Simulation summary

r²SCAN+rVV10 gives Ba3Sr3Bi2N2(10-12) (P63/mmc, #194) a surface energy of 0.7 J/m². DFT-r2SCAN predicts that KSc2Ta3N6 (P-6m2, #187) has a theoretical band gap of 0.0 eV. a learned potential, on a structure that the potential relaxed and DFT didn't gives LiCaB10 (Cmmm, #65) a volume by a learned potential, on a structure that it relaxed and DFT didn't of 9.34 Å³ per atom, a formation energy by a learned potential, on a structure that it relaxed and DFT didn't of -0.231 eV per atom and an energy above rivals by a learned potential, on a structure that it relaxed and DFT didn't of 111 meV per atom. DFT-r2SCAN predicts that ZnSiSe (Pmn21, #31) has a shear modulus of 39 GPa and a Young's modulus of 99 GPa. r²SCAN+rVV10 predicts that K2PbSnBr2Cl4 (P21/c, #14) has a bulk modulus of 21 GPa. DFT-r2SCAN gives Pd22Se3 (C222, #21) a bulk modulus of 107 GPa. DFT-r2SCAN gives KSbO3-type La3Ir3O11(111) a surface energy of 1.4 J/m². r²SCAN+rVV10 predicts that LiPtZn2(331) (F-43m, #216) has a surface energy of 1.3 J/m². the study of adsorption in BEEF-vdW (on RPBE's structures) gives the (111) surface of Au (Fm-3m) a spread of the adsorption energy of COOH over BEEF-vdW's ensemble of 0.18 eV, a spread of the adsorption energy of COOH less that of HCOO over BEEF-vdW's ensemble of 0.12 eV and a spread of the adsorption energy of HCOO over BEEF-vdW's ensemble of 0.20 eV. DFT-r2SCAN gives Cs2Ba2Zn3P4 (P-3m1) a magnetic moment of 0.0 μB per atom. DFT-r2SCAN predicts that TlO2 (I4/mmm, #139) has a density of 9.95 g/cm³, an energy above competing phases of 440 meV/atom, a cohesive energy of 2.81 eV/atom and a states at Fermi level of 0.33 per eV per atom. DFT-r2SCAN predicts that Zn7Ge(SH)12F4(001) (C2, #5) (remark: perhaps lowered by a distortion) has a surface energy of 0.2 J/m².